First-principles data

According to r²SCAN, Ca2PdAu3Al4 (P-4m2) has a states at Fermi level with spin-orbit coupling of 0.46 per eV per atom.
At the r²SCAN level, Sr2Pd5Au5 (Pmmm) shows a states at Fermi level with spin-orbit coupling of 0.34 per eV per atom.
According to r²SCAN, orthorhombic Ac2Ag2In (Cmmm, orthorhombic) has a states at Fermi level with spin-orbit coupling of 0.60 per eV per atom.
At the r²SCAN level, rhombohedral Pd3AuGa4 (R3, rhombohedral) shows a states at Fermi level with spin-orbit coupling of 0.18 per eV per atom.
According to r2SCAN+rVV10, hexagonal CsKPo2 (P-6m2, hexagonal) has a states at Fermi level with spin-orbit coupling of 0.25 per eV per atom.
According to r²SCAN, tetragonal V2Os2Al (I4/mmm, tetragonal) has a states at Fermi level with spin-orbit coupling of 0.29 per eV per atom and a cohesive energy with spin-orbit coupling of 6.24 eV/atom.
According to r2SCAN+rVV10, monoclinic Y4GePTe2 (P2/m, monoclinic) has a states at Fermi level with spin-orbit coupling of 0.27 per eV per atom.
According to r2SCAN+rVV10, hexagonal Sr2Ca3Sb3 (P63/mcm, hexagonal) has a states at Fermi level with spin-orbit coupling of 0.11 per eV per atom.
At the r²SCAN level, tetragonal La2Pd4Pt2B (I4/mmm, tetragonal) shows a states at Fermi level with spin-orbit coupling of 0.45 per eV per atom.
At the r²SCAN level, Ba3Au2Zn (P4/mmm) shows a states at Fermi level with spin-orbit coupling of 0.83 per eV per atom.
According to r²SCAN, monoclinic Sr2AmRuO6 (P21/c, monoclinic) has a states at Fermi level with spin-orbit coupling of 0.13 per eV per atom.
According to r²SCAN, V6PdSb (Pm-3) has a states at Fermi level with spin-orbit coupling of 1.13 per eV per atom.
According to r²SCAN, tetragonal Mn3Pt12Si (P4/mmm, tetragonal) has a states at Fermi level with spin-orbit coupling of 0.70 per eV per atom and a cohesive energy with spin-orbit coupling of 5.20 eV/atom.
At the r2SCAN+U level, monoclinic Ca3CmTi4O12 (Pm, monoclinic) shows a states at Fermi level with spin-orbit coupling of 0.15 per eV per atom.
At the r²SCAN level, Hf5VFe4 (P4/mmm) shows a states at Fermi level with spin-orbit coupling of 0.35 per eV per atom and a cohesive energy with spin-orbit coupling of 5.44 eV/atom.
According to r²SCAN, hexagonal Sc3FeAl3Sn2 (P-62m, hexagonal) has a states at Fermi level with spin-orbit coupling of 0.12 per eV per atom.
According to r²SCAN, monoclinic Ba3In4Sn2 (C2/m, monoclinic) has a states at Fermi level with spin-orbit coupling of 0.34 per eV per atom.
At the r²SCAN level, monoclinic Ca2FeSn2 (C2/m, monoclinic) shows a states at Fermi level with spin-orbit coupling of 0.23 per eV per atom.
According to r2SCAN+rVV10, La5Sb4Te (Immm) has a states at Fermi level with spin-orbit coupling of 0.27 per eV per atom.
According to r²SCAN, cubic Ra2CdOsO6 (Fm-3m, cubic) has a states at Fermi level with spin-orbit coupling of 0.43 per eV per atom.
According to r²SCAN, tetragonal YPd6Sn (P4/mmm, tetragonal) has a states at Fermi level with spin-orbit coupling of 0.21 per eV per atom.
According to r²SCAN, triclinic Co5Ni4Pt (P1, triclinic) has a states at Fermi level with spin-orbit coupling of 0.88 per eV per atom and a cohesive energy with spin-orbit coupling of 4.67 eV/atom.
At the r²SCAN level, tetragonal Hf4MoAl3 (P4/mmm, tetragonal) shows a states at Fermi level with spin-orbit coupling of 0.52 per eV per atom.
According to r²SCAN, orthorhombic TiTa2Si (Cmcm, orthorhombic) has a states at Fermi level with spin-orbit coupling of 0.61 per eV per atom and a cohesive energy with spin-orbit coupling of 6.50 eV/atom.
At the r²SCAN level, tetragonal Ca2Ir4Ga3Ge (P-4m2, tetragonal) shows a states at Fermi level with spin-orbit coupling of 0.39 per eV per atom.
At the r²SCAN level, Y2NiSn3 (Cm) shows a states at Fermi level with spin-orbit coupling of 0.65 per eV per atom.
At the r²SCAN level, Ca3Ag4Sn4 (Immm) shows a states at Fermi level with spin-orbit coupling of 0.25 per eV per atom.
According to r²SCAN, YPd7Te2 (I4/mmm) has a states at Fermi level with spin-orbit coupling of 0.48 per eV per atom.
At the r2SCAN+rVV10 level, La2AcSb3 (Immm) shows a states at Fermi level with spin-orbit coupling of 0.08 per eV per atom.
At the r²SCAN level, monoclinic Hf2Ti3Ga4 (P21/c, monoclinic) shows a states at Fermi level with spin-orbit coupling of 0.56 per eV per atom.
At the r2SCAN+rVV10 level, Rb4NaNp3S8 (R-3m) shows a states at Fermi level with spin-orbit coupling of 0.33 per eV per atom.
According to r²SCAN, tetragonal LaRhPdSbAs (P4/nmm, tetragonal) has a states at Fermi level with spin-orbit coupling of 0.39 per eV per atom.